MS1 predicts that a Li atom occupying a Pd lattice site (next to 2 Au and 10 Pd) in Pd$_{7}$Au (Fm$\bar{3}$m, #225) (1 out of 28) has a density of electronic states g(E) within roughly 0.4 eV on either side of the Fermi level of 1.360 states/eV per atom.
r2SCAN gives a Si atom occupying an In lattice site in CaZnIn (Pnma, #62) (1 out of 8) a density of electronic states g(E) within roughly 0.4 eV on either side of the Fermi level of 0.377 states/eV per atom.
r2SCAN gives a neutral Co-site vacancy (next to 8 Co and 4 Nb) in TiTaNbCo$_{9}$ (P4mm, #99) (48-site supercell) a density of electronic states g(E) within roughly 0.4 eV on either side of the Fermi level of 0.988 states/eV per atom.
r2SCAN+SOC gives a neutral In antisite on the Rh site in YRhPdIn (F$\bar{4}$3m, #216) (32-site supercell) a density of electronic states g(E) within roughly 0.4 eV on either side of the Fermi level of 0.531 states/eV per atom.
PBEsol gives a neutral Ga vacancy (site 2 of 3) in La2PtZn3Ga4 (P-4m2) (40-atom cell) a density of electronic states g(E) within roughly 0.4 eV on either side of the Fermi level of 0.498 states/eV per atom.
r2SCAN+SOC gives a neutral Sc antisite on the Mo site (next to 6 Mo and 2 Sc) in ScMo$_{5}$ (Cmmm, #65) (36-site supercell) a density of electronic states g(E) within roughly 0.4 eV on either side of the Fermi level of 0.680 states/eV per atom.
PBEsol gives Ca$_{4}$AuZn (P4/mmm, #123) a density of electronic states g(E) within roughly 0.4 eV on either side of the Fermi level of 0.797 states/eV per atom.
rev-vdW-DF2 predicts that CoNi$_{6}$Ge$_{4}$ (P3m1, #156) has a density of electronic states g(E) within roughly 0.4 eV on either side of the Fermi level of 0.562 states/eV per atom.
PBEsol gives a neutral interstitial O atom in Sc$_{2}$Ru$_{3}$Ni (R$\bar{3}$m, #166) (24-site supercell) a density of electronic states g(E) within roughly 0.4 eV on either side of the Fermi level of 0.858 states/eV per atom.
PBEsol predicts that a Ni atom occupying an Au lattice site in Au$_{2}$AgIn$_{2}$Sn (P$\bar{4}$m2, #115) (1 out of 8) has a density of electronic states g(E) within roughly 0.4 eV on either side of the Fermi level of 0.374 states/eV per atom.
PBEsol predicts that a Ni atom occupying a Pt lattice site (site 1 of 2) in Co$_{5}$Pt$_{2}$Pd (R3m, #160) (Ni doping level: 25%) has a density of electronic states g(E) within roughly 0.4 eV on either side of the Fermi level of 1.062 states/eV per atom, a spin polarization near the Fermi level of -62.70 %, a total spin moment m$_{s}$ of the cell of 19.73 Bohr magnetons and a largest on-site spin moment of 1.909 Bohr magnetons.
PBEsol gives a Fe atom occupying an In lattice site in SrLa$_{2}$InN (P2/m, #10) (1 out of 6) a density of electronic states g(E) within roughly 0.4 eV on either side of the Fermi level of 0.537 states/eV per atom.
r2SCAN gives a neutral Ni-site vacancy in cubic Laves phase GdNi$_{2}$ (24-site supercell) a density of electronic states g(E) within roughly 0.4 eV on either side of the Fermi level of 0.654 states/eV per atom, a spin polarization near the Fermi level of 22.20 %, a total spin moment m$_{s}$ of the cell of 57.04 Bohr magnetons and a largest on-site spin moment of 7.215 Bohr magnetons.
PBEsol predicts that a neutral Hf-site vacancy in HfNb$_{2}$VC$_{4}$ (I4/mmm, #139) (32-site supercell) has a density of electronic states g(E) within roughly 0.4 eV on either side of the Fermi level of 0.354 states/eV per atom.
LDA gives Pd substituting for Pt in CoPt3Se8 (R-3m) (16.7% Pd) a density of electronic states g(E) within roughly 0.4 eV on either side of the Fermi level of 0.415 states/eV per atom.
LDA predicts that Fe substituting for Ni in NiZnGa (P42/mmc) (25% Fe) has a density of electronic states g(E) within roughly 0.4 eV on either side of the Fermi level of 0.437 states/eV per atom.